DFT results

At the hybrid DFT (HSE06) level, a Cd-on-Cu substitution in ZnCuNiRh (F$\bar{4}$3m) (1 in 8) shows a density of states within about 0.4 eV of the Fermi level of 0.592 states/eV per atom.
At the DFT (PBEsol) level, a Pt$_2$CoHf(100) slab (I4/mmm) (5.8 Å film) shows a theoretical band gap of 0.0 eV.
At the DFT (r2SCAN) level, the (001) surface of HfTiAuN (Cmcm) (4.3 Å film) shows a mean distance to the nearest neighbour of 2.297 Å, a distance between the film's outermost nuclei of 2.783 Å and a shortest distance between two atoms of 2.119 Å.
At the DFT (PBEsol) level, a Fe-on-Co substitution in CoLaN$_3$ (C2/m) (12.5% Fe) shows a theoretical widest gap near the Fermi level of 0.334 eV and a theoretical gap between filled and empty levels of 0.334 eV.
According to DFT (PBEsol), BiCa$_2$Sb (R3m) has an elastic constant C13 of 18.21 GPa, an elastic constant C33 of 64.72 GPa, an elastic constant C44 of 19.17 GPa, a Poisson's ratio (Hill average) of 0.317, a longitudinal speed of sound in a polycrystal of 3.246 km/s and a transverse speed of sound in a polycrystal of 1.680 km/s.
At the DFT (LDA) level, a NiPdSb(110) slab (F$\bar{4}$3m) (10.4 Å film) (remark: doubtful: it includes the strain energy of another functional's geometry) shows a surface energy of 1.4 J/m2.
At the SCAN+rVV10 level, the neutral O interstitial in AlCrLa$_3$S$_7$ (P6$_3$) (24-atom cell) shows a net spin moment of the cell of 8.001 μB and a largest spin moment on one atom of 3.634 μB.
At the DFT (PBEsol) level, a sheet of InS shows a mean electron effective mass of 0.24 m_e.
According to DFT (r2SCAN), PdPt2Pb7 (Fmm2) has a density of states within about 0.4 eV of the Fermi level of 0.473 states/eV per atom.
According to hybrid DFT (HSE06), an AuPtCa$_4$(001) slab (C2/c) (5.5 Å film) (remark: doubtful: it includes the strain energy of another functional's geometry) has a surface energy of 0.6 J/m2.
At the DFT (PBEsol) level, a PdPt$_2$Ti$_2$(100) slab (P4/mbm) (7.3 Å film) shows a work function of 4.4 eV.
At the DFT (PBEsol) level, W$_2$S$_5$O (C2/m) (remark: doubtful: the cell and its end members may not have kept one structure) shows an energy of mixing from WO3 and WS3 in the P4/nmm structure of 17.37 meV/atom.
At the hybrid DFT (HSE06) level, a F-on-O substitution in double perovskite UMgBa$_2$O$_6$ (1 in 18) shows a theoretical gap between filled and empty levels of 1.570 eV, a net spin moment of the cell of 1 μB and a largest spin moment on one atom of 1.070 μB.
At the HISS level, In2GaAlSe6 (C2/c) shows a theoretical smallest direct gap of 1.802 eV.
At the r²SCAN+D3(BJ)-ATM level, Cu substituting for Pd (site 2 of 5) in Sc3Pd12Al (P4/mmm) (1 in 24) shows a density of states within about 0.4 eV of the Fermi level of 0.569 states/eV per atom.
According to HSE12s, Al$_5$Cu$_2$Ni$_2$Ru (Amm2) has a theoretical band gap of 0.0 eV.
According to OFR2, Zn$_2$MgRb$_2$Se$_4$ (C2/m) (remark: doubtful: it includes the strain energy of another functional's geometry) has a formation energy of -1.1 eV/atom.
According to HISS, AlGaAsSb (Pmm2) has a theoretical smallest direct gap of 1.495 eV.
At the DFT (PBEsol) level, Mg6SSe5 (C2/m) (remark: without LO-TO splitting) shows a highest zone-center phonon frequency of 334 cm-1.
According to DFT (PBEsol), a Zn$_3$TiSc$_2$(110) slab (P4/mmm) (6.9 Å film) has a work function of 4.0 eV.
According to hybrid DFT (HSE06), Au$_3$InSr$_2$Ge$_4$ (P$\bar{4}$m2) has a volume of 22 Å³/atom.
At the optPBE-vdW level, ScTiSi (P4/nmm) (remark: without LO-TO splitting) shows a highest zone-center phonon frequency of 314 cm-1.
At the DFT (PBEsol) level, a neutral Ga-on-In antisite defect (site 2 of 2) in Al$_2$Ga$_3$In$_3$P$_8$ (P$\bar{4}$) (32-atom cell, from the pure elements) shows a formation energy of -0.3 eV.
At the PET-OMat-S (machine-learned potential) level, Li3TaNb2Co3Al3 (Cc) shows a formation energy of -0.2 eV/atom.